DFT (PBE) predicts that the (101) surface plane of Pb2Pd (I4/mcm) (t_film = 9.1 Å) has a density of states N(E) averaged over approximately EF ± 0.2 eV of 0.592 states/eV per atom. DFT-LDA predicts that the (11-20) surface plane of WC-type MoP (t_film = 4.8 Å) has a density of states N(E) averaged over approximately EF ± 0.2 eV of 0.414 states/eV per atom. DFT (PBEsol) predicts that the (110) surface of Ta2GaAl (Pmmm) (4.6 Å film) has a density of states N(E) averaged over approximately EF ± 0.2 eV of 0.765 states/eV per atom. DFT-LDA gives the (110) surface plane of CsCl-type AlRh (t_film = 8.5 Å) a density of states N(E) averaged over approximately EF ± 0.2 eV of 0.428 states/eV per atom. DFT (PBE) predicts that the (11-20) surface plane of 1T-PtTe2 (t_film = 8.1 Å) has a density of states N(E) averaged over approximately EF ± 0.2 eV of 0.629 states/eV per atom. DFT (PBE) predicts that the (001) surface plane of CrNbP (Pnma) (t_film = 3.7 Å) has a density of states N(E) averaged over approximately EF ± 0.2 eV of 0.960 states/eV per atom and a largest on-site spin moment of 0.364 μB. r2SCAN meta-GGA predicts that the (100) surface plane of NbSiAs (P4/nmm) (t_film = 8.7 Å) has a density of states N(E) averaged over approximately EF ± 0.2 eV of 0.424 states/eV per atom. DFT-LDA gives the (010) surface plane of NiCoB2 (Amm2) (t_film = 8.8 Å) a density of states N(E) averaged over approximately EF ± 0.2 eV of 0.534 states/eV per atom. DFT-LDA gives the (100) surface plane of epsilon-SnCu3 (Pmmn) (t_film = 8.5 Å) a density of states N(E) averaged over approximately EF ± 0.2 eV of 0.305 states/eV per atom. DFT (PBEsol) gives a (110) film of CoSi2 (about 8 Å thick) a density of states N(E) averaged over approximately EF ± 0.2 eV of 0.656 states/eV per atom. DFT (PBEsol) predicts that Sn4Cu3Au (P-3m1) has a density of states N(E) averaged over approximately EF ± 0.2 eV of 0.352 states/eV per atom. r2SCAN+rVV10 predicts that a sheet of Ta2PdSe6 (C2/m) (1 layer) has a density of states N(E) averaged over approximately EF ± 0.2 eV of 0.112 states/eV per atom. DFT (PBEsol) gives the (001) surface plane of rock-salt BiLu (t_film = 12.3 Å) a density of states N(E) averaged over approximately EF ± 0.2 eV of 0.154 states/eV per atom. DFT-LDA gives the (001) surface plane of beta-tin Si (t_film = 4.6 Å) (remark: doubtful) a density of states N(E) averaged over approximately EF ± 0.2 eV of 0.430 states/eV per atom. DFT (PBE) gives the (0001) surface plane of 2H-Ag (t_film = 7.3 Å) (remark: doubtful) a density of states N(E) averaged over approximately EF ± 0.2 eV of 0.310 states/eV per atom. revPBE gives a film, in (111) orientation, of Rh (approximately 9 Å thick, with Co on the outermost Rh sites) a density of states N(E) averaged over approximately EF ± 0.2 eV of 1.539 states/eV per atom, a spin polarisation of the electronic states near the Fermi level of -30.30 % and a largest on-site spin moment of 2.049 μB. vdW-DF-cx predicts that the (001) surface of Ru2Ir (C2/m) (12.5 Å film) has a density of states N(E) averaged over approximately EF ± 0.2 eV of 1.075 states/eV per atom. DFT-LDA gives Pt3Se5S (R3) (remark: doubtful) a density of states N(E) averaged over approximately EF ± 0.2 eV of 0.224 states/eV per atom. r2SCAN meta-GGA gives the (0001) surface plane of D019 GaFe3 (t_film = 6.2 Å) a density of states N(E) averaged over approximately EF ± 0.2 eV of 0.849 states/eV per atom, a spin polarisation of the electronic states near the Fermi level of -62.66 % and a largest on-site spin moment of 2.752 μB. AM05 gives the (111) surface plane of face-centered cubic Ni (t_film = 10.0 Å) a density of states N(E) averaged over approximately EF ± 0.2 eV of 1.756 states/eV per atom, a spin polarisation of the electronic states near the Fermi level of -80.20 % and a largest on-site spin moment of 0.649 μB. DFT-LDA predicts that CoFeO4 (P2/m) has a density of states N(E) averaged over approximately EF ± 0.2 eV of 0.716 states/eV per atom, a spin polarisation of the electronic states near the Fermi level of -67.86 % and a largest on-site spin moment of 1.798 μB. DFT (PBEsol) gives the (110) surface plane of Cu3Ni2 (I4/mmm) (t_film = 7.0 Å) (remark: doubtful) a density of states N(E) averaged over approximately EF ± 0.2 eV of 1.010 states/eV per atom. r2SCAN meta-GGA gives the (001) surface plane of vaesite (NiS2) (t_film = 11.0 Å) a density of states N(E) averaged over approximately EF ± 0.2 eV of 0.665 states/eV per atom. r2SCAN meta-GGA gives the (11-20) surface plane of CoMn (P-6m2) (t_film = 7.3 Å) a density of states N(E) averaged over approximately EF ± 0.2 eV of 0.954 states/eV per atom, a spin polarisation of the electronic states near the Fermi level of -37.48 % and a largest on-site spin moment of 3.899 μB. r2SCAN meta-GGA gives the (010) surface plane of IrWO4 (Cmmm) (t_film = 6.7 Å) a density of states N(E) averaged over approximately EF ± 0.2 eV of 0.696 states/eV per atom. DFT-LDA predicts that the (110) surface plane of B2 AgMg (t_film = 13.9 Å) has a density of states N(E) averaged over approximately EF ± 0.2 eV of 0.358 states/eV per atom. DFT (PBEsol) gives the (001) surface plane of GaMn (P2_13) (t_film = 4.7 Å) a density of states N(E) averaged over approximately EF ± 0.2 eV of 0.776 states/eV per atom, a spin polarisation of the electronic states near the Fermi level of -7.81 % and a largest on-site spin moment of 2.510 μB. optB88-vdW gives a film, in (010) orientation, of FeCo (≈10-Å-thick layer, film plane {110} in the underlying cubic frame) a density of states N(E) averaged over approximately EF ± 0.2 eV of 0.984 states/eV per atom, a spin polarisation of the electronic states near the Fermi level of -65.45 % and a largest on-site spin moment of 2.742 μB. DFT (PBE) gives the (001) surface plane of In2B (Pnnm) (t_film = 3.8 Å) a density of states N(E) averaged over approximately EF ± 0.2 eV of 0.455 states/eV per atom. DFT (PBEsol) predicts that the (10-10) surface plane of Sn2ZnNi (P-3m1) (t_film = 7.2 Å) has a density of states N(E) averaged over approximately EF ± 0.2 eV of 0.649 states/eV per atom. DFT (PBE) gives the (010) surface plane of Ru2WZr3Si3 (Amm2) (t_film = 11.8 Å) a density of states N(E) averaged over approximately EF ± 0.2 eV of 0.620 states/eV per atom. DFT (PBEsol) gives the (100) surface of YTiGe (P4/nmm) (10.0 Å film) a density of states N(E) averaged over approximately EF ± 0.2 eV of 1.290 states/eV per atom.